Calculated properties

Q: What does r2SCAN+rVV10 give for multilayer MoS2 (N = 5) with layer sequence AbA BcB AbA BaB AcA (sites labeled bottom to top, uppercase for anions and lowercase for cations) (remark: not checked against measurements)?
A: The V_5 − V_4 (mean electrostatic potential at each layer's atoms, layers numbered from the bottom) is -61.6 mV and the interlayer charge transfer (electrons moving from layer 4 up to layer 5) is 1.78 ×10¹² cm⁻².

Task: estimate the r2SCAN+rVV10 result for a 5-layer stack of WS2 in AbA BaB CbC BaB AbA stacking (sites lettered from the bottom, anions in capitals) (remark: not checked against measurements).
Answer: V_5 − V_4 (mean electrostatic potential at each layer's atoms, layers numbered from the bottom) -7.5 mV and interlayer charge transfer (electrons moving from layer 4 up to layer 5) 0.05 ×10¹² cm⁻²